Computed values

| crystal | symmetry | theory | L* | CIELAB a* (+ red, − green) | b* coordinate in CIELAB colour space | C* |
|---|---|---|---|---|---|---|
| WNbSi<sub>4</sub> | C2/m, No. 12 | r2SCAN | 76 | -5 | 0.00 | 5 |
| ordered Hf<sub>0.5</sub>Ti<sub>0.5</sub>Bi<sub>2</sub> | I422, No. 97 | r2SCAN+rVV10 | 81 | 0.00 | 0.00 | 0.00 |
| AuNbTi<sub>2</sub> | P4/mmm, No. 123 | r2SCAN | 84 | 1 | 8 | 8 |
| Ca2In2Ga | C2/m | r2SCAN | 81 | -1 | 0.00 | 1 |
| Bi<sub>2</sub>NiZr<sub>3</sub>Hf<sub>3</sub> | P-62m, No. 189 | r2SCAN | 76 | -2 | 6 | 6 |
| PuGe<sub>3</sub> | Pm-3m, No. 221 | r2SCAN | 86 | -1 | 4 | 4 |
| In<sub>2</sub>Pd<sub>2</sub>Ba | P4/nmm, No. 129 | r2SCAN | 85 | -5 | 21 | 21 |
| Y<sub>2</sub>B<sub>5</sub> | C2/c, No. 15 | r2SCAN | 72 | -3 | 2 | 3 |